Calculated properties

At the r2SCAN shifted to the HSE06 gap level, NaTlCrO4 (P21/m) shows a refractive index at 589 nm (at 9° from a) of 2.06, a refractive index at 589 nm (along b) of 2.11 and a refractive index at 589 nm (nearly perpendicular to the ab plane) of 2.15.
According to r2SCAN shifted to the HSE06 gap, thallium zirconium fluoride (TlZrF₅) (P2₁/c) has a refractive index at 589 nm (along b) of 1.74, a refractive index at 589 nm (perpendicular to the ab plane) of 1.75 and a refractive index at 589 nm (along a) of 1.77.
At the r2SCAN shifted to the HSE06 gap level, lanthanum rhodium oxide (La₆RhO₁₂) (R-3) shows a refractive index at 589 nm (across c) of 3.09 and a refractive index at 589 nm (along c) of 2.43.
At the r2SCAN+rVV10 shifted to the HSE06 gap level, TcS₂O₈ (C2/c) shows a refractive index at 589 nm (nearly perpendicular to the bc plane) of 1.71, a refractive index at 589 nm (along b) of 1.85 and a refractive index at 589 nm (at 6° from c) of 2.00.
According to r2SCAN+rVV10 shifted to the HSE06 gap, TcRb₂Br₅F (I4mm) has a refractive index at 589 nm (across c) of 2.08 and a refractive index at 589 nm (along c) of 1.92.
According to r2SCAN shifted to the HSE06 gap, CaAgInF6 (P42nm) has a refractive index at 589 nm (across c) of 1.49 and a refractive index at 589 nm (along c) of 1.51.
According to r2SCAN+rVV10 shifted to the HSE06 gap, gallium hafnium bromide (Ga₂HfBr₆) (P-31m) has a refractive index at 589 nm (across c) of 2.45 and a refractive index at 589 nm (along c) of 2.10.
According to r2SCAN+rVV10 shifted to the HSE06 gap, C6H8F5NS (P-1) has a refractive index at 589 nm (at 36° from c) of 1.49, a refractive index at 589 nm (at 54° from c) of 1.71 and a refractive index at 589 nm (at 38° from a) of 1.77.
At the r2SCAN+rVV10 shifted to the HSE06 gap level, rubidium protactinium selenide (Rb₅PaSe₅) (C2/m) shows a refractive index at 589 nm (at 12° from a) of 2.19, a refractive index at 589 nm (at 32° from c) of 2.22 and a refractive index at 589 nm (along b) of 2.34.
According to r2SCAN+U shifted to the HSE06 gap, AlFeNa₂Si₄O₁₂ (C2) has a refractive index at 589 nm (at 9° from c) of 1.69, a refractive index at 589 nm (along b) of 1.71 and a refractive index at 589 nm (nearly perpendicular to the bc plane) of 1.72.
According to r2SCAN shifted to the HSE06 gap + SOC, potassium protactinium fluoride (K₂PaF₇) (C2/c) has a refractive index at 589 nm (at 6° from c) of 1.53, a refractive index at 589 nm (along b) of 1.56 and a refractive index at 589 nm (nearly perpendicular to the bc plane) of 1.57.
At the r2SCAN+rVV10 shifted to the HSE06 gap level, LaAgSnSe3 (Cmcm) shows a refractive index at 589 nm (along a) of 4.17, a refractive index at 589 nm (along b) of 4.01 and a refractive index at 589 nm (along c) of 3.50.
At the r2SCAN+rVV10 shifted to the HSE06 gap level, cesium molybdenum oxide (Cs₂Mo₂O₇) (C2/m) shows a refractive index at 589 nm (at 3° from a) of 1.74, a refractive index at 589 nm (along b) of 1.85 and a refractive index at 589 nm (nearly perpendicular to the ab plane) of 1.86.
At the r2SCAN+U shifted to the HSE06 gap level, Mn(HF2)2 (Fddd) shows a refractive index at 589 nm (along a) of 1.49, a refractive index at 589 nm (along b) of 1.47 and a refractive index at 589 nm (along c) of 1.42.
At the r2SCAN+U shifted to the HSE06 gap level, potassium vanadium oxide (K₂V₂O₅) (C2/m) shows a refractive index at 589 nm (along b) of 1.92, a refractive index at 589 nm (nearly perpendicular to the bc plane) of 1.94 and a refractive index at 589 nm (at 9° from c) of 2.00.
At the r2SCAN+rVV10 shifted to the HSE06 gap level, AgSe₂O₅ (C2/c) shows a refractive index at 589 nm (along c) of 1.28, a refractive index at 589 nm (perpendicular to the bc plane) of 2.06 and a refractive index at 589 nm (along b) of 2.22.